LAK on r2SCAN geometries gives a Zn atom (bonded to 4 O; 2.45 Å from the defect) at interstitial H (charge -1; as a hydroxyl; nearest metals In at 2.4 Å, Zn at 2.4 Å, In at 2.5 Å, Ga at 2.6 Å and In at 3.1 Å) in amorphous mixed oxide of indium, gallium and zinc in the atomic proportions 3:2:1 (remark: such values missed their lab check; a learned potential made the glass; metals trap two of the electrons, and in HSE06 such forms are almost never as stable as charge +1) a ⁶⁷Zn NMR quadrupolar coupling parameter C_Q of -23.0 MHz. LAK on r2SCAN geometries predicts that a Zn atom (bonded to 5 O; to 6 O without the defect; 3.55 Å from the defect) at interstitial H (charge +1; as a hydroxyl; nearest metals Ga at 2.4 Å, Ga at 2.5 Å, Zn at 2.5 Å, Ga at 2.6 Å and Ga at 3.4 Å) in amorphous gallium zinc oxide with an atomic Ga:Zn ratio of 2:1 (remark: such values missed their lab check; a learned potential made the glass; includes a lasting rearrangement of the glass) has a ⁶⁷Zn NMR quadrupolar coupling parameter C_Q of -21.2 MHz. r²SCAN gives a Zn atom (bonded to 4 O; 3.31 Å from the defect) at interstitial H (charge -1; as H on metal; nearest metals Zn at 1.6 Å, Ga at 2.6 Å, Zn at 2.7 Å, Zn at 3.0 Å and Ga at 3.0 Å) in amorphous gallium zinc oxide with an atomic Ga:Zn ratio of 1:5 (remark: such values missed their lab check; a learned potential made the glass; usually not the lowest form at this charge; includes a lasting rearrangement of the glass) a ⁶⁷Zn NMR quadrupolar coupling parameter C_Q of 16.0 MHz and a η (EFG) of 0.24. HSE06 on r2SCAN geometries predicts that a Zn atom (with a share of the trapped electrons; neighbours O at 1.92, 1.97 and 1.97 Å; nearest metal In at 2.80 Å; 4.25 Å from the defect) at interstitial H (charge -1; as a hydroxyl; nearest metals Zn at 2.5 Å, In at 2.7 Å, Zn at 2.7 Å, Zn at 2.8 Å and In at 3.1 Å) in amorphous mixed oxide of indium, gallium and zinc in the atomic proportions 2:1:3 (remark: such values missed their lab check; a learned potential made the glass; metals trap two of the electrons, and in HSE06 such forms are almost never as stable as charge +1; includes a lasting rearrangement of the glass) has a ⁶⁷Zn NMR quadrupolar coupling parameter C_Q of 27.5 MHz and a η (EFG) of 0.43. LAK on r2SCAN geometries predicts that a Zn atom (bonded to 4 O; 3.89 Å from the defect) at an O vacancy holding one H (charge +1; as H on metal; the missing O was bonded to 1 Ga and 3 Zn; nearest metals Ga at 1.7 Å, Zn at 2.2 Å, Zn at 2.3 Å, Zn at 2.6 Å and Zn at 3.4 Å) in amorphous gallium zinc oxide with an atomic Ga:Zn ratio of 1:2 (remark: such values missed their lab check; a learned potential made the glass) has a ⁶⁷Zn NMR quadrupolar coupling parameter C_Q of 24.0 MHz. LAK on r2SCAN geometries predicts that a Zn atom (bonded to 4 O; 3.64 Å from the defect) at an O vacancy (charge 0; the missing O was bonded to 2 Ga and 1 Zn; nearest metals Ga at 1.5 Å, Ga at 1.6 Å, Zn at 2.2 Å, Zn at 3.6 Å and Zn at 3.6 Å) in amorphous mixed oxide of indium, gallium and zinc in the atomic proportions 1:4:1 (remark: such values missed their lab check; a learned potential made the glass) has a ⁶⁷Zn NMR quadrupolar coupling parameter C_Q of 42.2 MHz. LAK on r2SCAN geometries predicts that a Zn atom (bonded to 5 O and 1 H; to 5 O without the defect; 2.07 Å from the defect) at an O vacancy holding one H (charge -1; as H on metal; the missing O was bonded to 1 In and 3 Zn; nearest metals Zn at 1.3 Å, In at 2.0 Å, Zn at 2.1 Å, Zn at 2.3 Å and Zn at 3.1 Å) in amorphous In-Zn oxide (In:Zn = 1:3) (remark: such values missed their lab check; a learned potential made the glass; it may ionize in a larger cell; metals trap two of the electrons, and in HSE06 such forms are almost never as stable as charge +1) has a ⁶⁷Zn NMR quadrupolar coupling parameter C_Q of 16.0 MHz. LAK on r2SCAN geometries predicts that a Zn atom (bonded to 4 O; 2.49 Å from the defect) at interstitial H (charge +1; as a hydroxyl; nearest metals Ga at 2.4 Å, Zn at 2.5 Å, In at 2.6 Å, In at 3.1 Å and Zn at 3.1 Å) in amorphous InGaZnO4 (cooled at 3 K/ps) (remark: such values missed their lab check; a learned potential made the glass) has a ⁶⁷Zn NMR quadrupolar coupling parameter C_Q of -32.8 MHz. LAK on r2SCAN geometries gives a Zn atom (bonded to 5 O; 2.60 Å from the defect) at interstitial H (charge -1; as a hydroxyl; nearest metals Zn at 2.5 Å, Ga at 2.5 Å, Zn at 2.6 Å, Ga at 2.7 Å and Zn at 2.8 Å) in amorphous mixed oxide of indium, gallium and zinc in the atomic proportions 1:1:2 (remark: such values missed their lab check; a learned potential made the glass; metals trap two of the electrons, and in HSE06 such forms are almost never as stable as charge +1; includes a lasting rearrangement of the glass; the sign means little, as η is near 1) a ⁶⁷Zn NMR quadrupolar coupling parameter C_Q of -23.6 MHz. LAK on r2SCAN geometries gives a Zn atom (bonded to 4 O; 3.13 Å from the defect) at interstitial H (charge -1; as a hydroxyl; nearest metals In at 2.6 Å, In at 2.6 Å, Zn at 2.8 Å, In at 2.9 Å and Zn at 3.1 Å) in amorphous mixed oxide of indium, gallium and zinc in the atomic proportions 2:1:2 (remark: such values missed their lab check; a learned potential made the glass; it may ionize in a larger cell; metals trap two of the electrons, and in HSE06 such forms are almost never as stable as charge +1) a ⁶⁷Zn NMR quadrupolar coupling parameter C_Q of -26.0 MHz. HSE06 on r2SCAN geometries gives a Zn atom (bonded to 4 O; 3.65 Å from the defect) at an O vacancy (charge +2; the missing O was bonded to 2 In and 1 Ga; nearest metals In at 1.4 Å, In at 2.5 Å, Zn at 2.9 Å, Ga at 3.0 Å and Zn at 3.3 Å) in amorphous mixed oxide of indium, gallium and zinc in the atomic proportions 5:1:3 (remark: such values missed their lab check; a learned potential made the glass; includes a lasting rearrangement of the glass) a ⁶⁷Zn NMR quadrupolar coupling parameter C_Q of 24.1 MHz. HSE06 on r2SCAN geometries gives a Zn atom (bonded to 4 O; 3.94 Å from the defect) at interstitial H (charge -1; as a hydroxyl; nearest metals Zn at 2.3 Å, Zn at 2.4 Å, Zn at 2.7 Å, In at 2.7 Å and In at 3.0 Å) in amorphous In-Zn oxide (In:Zn = 2:1) (remark: such values missed their lab check; a learned potential made the glass; it may ionize in a larger cell; metals trap two of the electrons, and in HSE06 such forms are almost never as stable as charge +1) a ⁶⁷Zn NMR quadrupolar coupling parameter C_Q of 23.3 MHz. HSE06 on r2SCAN geometries gives a Zn atom (bonded to 4 O; 3.74 Å from the defect) at an O vacancy holding two H (charge +2; as one H on metal and a hydroxyl; the missing O was bonded to 2 Ga and 1 Zn; nearest metals Zn at 1.7 Å, Ga at 1.8 Å, Ga at 3.0 Å, Ga at 3.1 Å and Ga at 3.6 Å) in amorphous Ga-Zn oxide (Ga:Zn = 1:1) (remark: such values missed their lab check; a learned potential made the glass; includes a lasting rearrangement of the glass) a ⁶⁷Zn NMR quadrupolar coupling parameter C_Q of 29.1 MHz. HSE06 on r2SCAN geometries gives a Zn atom (bonded to 4 O; 3.73 Å from the defect) at an O vacancy with one H 4.2 Å away (charge -1; as H on metal; the missing O was bonded to 4 Zn; the metals nearest to the vacant site are Zn at 1.5 Å, Zn at 1.7 Å, In at 2.1 Å, Zn at 2.7 Å and Zn at 3.3 Å) in amorphous mixed oxide of indium, gallium and zinc in the atomic proportions 1:1:4 (remark: such values missed their lab check; a learned potential made the glass; it may ionize in a larger cell; metals trap two of the electrons, and in HSE06 such forms are almost never as stable as charge +1) a ⁶⁷Zn NMR quadrupolar coupling parameter C_Q of -21.7 MHz. LAK on r2SCAN geometries gives a Zn atom (bonded to 3 O; to 4 O without the defect; 1.82 Å from the defect) at an O vacancy holding one H (charge -1; as H on metal; the missing O was bonded to 2 In and 1 Zn; nearest metals In at 1.7 Å, Zn at 1.8 Å, In at 2.6 Å, Zn at 2.8 Å and In at 3.0 Å) in amorphous indium zinc oxide with an atomic In:Zn ratio of 1:5 (remark: such values missed their lab check; a learned potential made the glass; it may ionize in a larger cell; metals trap two of the electrons, and in HSE06 such forms are almost never as stable as charge +1) a ⁶⁷Zn NMR quadrupolar coupling parameter C_Q of -12.9 MHz. HSE06 on r2SCAN geometries predicts that a Zn atom (bonded to 5 O at 1.96 to 2.49 Å) in amorphous indium zinc oxide with an atomic In:Zn ratio of 1:2 (defect-free, quenched sample 3) (remark: such values missed their lab check; a learned potential made the glass) has a ⁶⁷Zn NMR quadrupolar coupling parameter C_Q of -11.8 MHz. HSE06 on r2SCAN geometries gives a Zn atom (bonded to 4 O; to 5 O without the defect; 2.08 Å from the defect) at an O vacancy (charge +2; the missing O was bonded to 2 In and 2 Zn; nearest metals Zn at 2.1 Å, Zn at 2.2 Å, In at 2.3 Å, In at 2.8 Å and In at 3.3 Å) in amorphous indium zinc oxide with an atomic In:Zn ratio of 1:1 (remark: such values missed their lab check; a learned potential made the glass) a ⁶⁷Zn NMR quadrupolar coupling parameter C_Q of 10.8 MHz. LAK on r2SCAN geometries predicts that a Zn atom (bonded to 4 O; to 5 O without the defect; 2.41 Å from the defect) at an O vacancy with one H 2.1 Å away (charge -1; as H on metal; the missing O was bonded to 3 In and 1 Zn; the metals nearest to the vacant site are In at 1.6 Å, In at 1.8 Å, Zn at 2.4 Å, In at 2.8 Å and In at 3.5 Å) in amorphous mixed oxide of indium, gallium and zinc in the atomic proportions 10:1:1 (remark: such values missed their lab check; a learned potential made the glass; it may ionize in a larger cell; metals trap two of the electrons, and in HSE06 such forms are almost never as stable as charge +1) has a ⁶⁷Zn NMR quadrupolar coupling parameter C_Q of 25.2 MHz. r²SCAN predicts that a Zn atom (bonded to 4 O; 3.93 Å from the defect) at an O vacancy holding one H (charge -1; as H on metal; the missing O was bonded to 2 In and 1 Ga; nearest metals Ga at 1.6 Å, In at 1.7 Å, In at 2.4 Å, Zn at 3.3 Å and Zn at 3.7 Å) in amorphous mixed oxide of indium, gallium and zinc in the atomic proportions 5:1:6 (remark: such values missed their lab check; a learned potential made the glass; it may ionize in a larger cell; metals trap two of the electrons, and in HSE06 such forms are almost never as stable as charge +1) has a ⁶⁷Zn NMR quadrupolar coupling parameter C_Q of 25.8 MHz and a η (EFG) of 0.82. LAK on r2SCAN geometries predicts that a Zn atom (bonded to 4 O; to 5 O without the defect; 2.14 Å from the defect) at an O vacancy (charge +2; the missing O was bonded to 1 Ga and 3 Zn; nearest metals Ga at 2.0 Å, Zn at 2.1 Å, Zn at 2.7 Å, Zn at 2.8 Å and Ga at 3.4 Å) in amorphous mixed oxide of indium, gallium and zinc in the atomic proportions 1:3:6 (remark: such values missed their lab check; a learned potential made the glass; the sign means little, as η is near 1) has a ⁶⁷Zn NMR quadrupolar coupling parameter C_Q of 36.8 MHz. LAK on r2SCAN geometries gives a Zn atom (bonded to 4 O; 3.98 Å from the defect) at an O vacancy holding one H (charge -1; as H on metal; the missing O was bonded to 2 Ga and 2 Zn; nearest metals Ga at 1.8 Å, Zn at 2.2 Å, Ga at 2.4 Å, Zn at 3.3 Å and Ga at 3.6 Å) in amorphous mixed oxide of indium, gallium and zinc in the atomic proportions 1:3:2 (remark: such values missed their lab check; a learned potential made the glass; metals trap two of the electrons, and in HSE06 such forms are almost never as stable as charge +1) a ⁶⁷Zn NMR quadrupolar coupling parameter C_Q of 24.7 MHz. HSE06 on r2SCAN geometries predicts that a Zn atom (bonded to 4 O at 1.95 to 2.04 Å) in amorphous mixed oxide of indium, gallium and zinc in the atomic proportions 2:3:1 (defect-free, quenched sample 8) (remark: such values missed their lab check; a learned potential made the glass) has a ⁶⁷Zn NMR quadrupolar coupling parameter C_Q of -20.8 MHz. HSE06 on r2SCAN geometries predicts that a Zn atom (bonded to 4 O; 3.97 Å from the defect) at interstitial H (charge -1; as H on metal; nearest metals Zn at 1.8 Å, In at 1.8 Å, Zn at 3.2 Å, Ga at 3.4 Å and Ga at 3.7 Å) in amorphous In-Ga-Zn oxide (In:Ga:Zn = 4:1:1) (remark: such values missed their lab check; a learned potential made the glass; usually not the lowest form at this charge; includes a lasting rearrangement of the glass) has a ⁶⁷Zn NMR quadrupolar coupling parameter C_Q of 17.0 MHz.